First-principles data

r2SCAN run on tetragonal Al₂ZnPtLa (space group P4/nmm) finished: product of resistivity and electron mean free path along the least favourable axis = 31.9 ×10⁻¹⁶ Ω m²
r2SCAN+U run on orthorhombic WRb₂F₇ (space group Pmn2₁) finished: effective density of states at the valence band edge at 300 K = 1.1e+21 cm⁻³, VB1–VB2 splitting in the spin channel of the VBM = 0.00 eV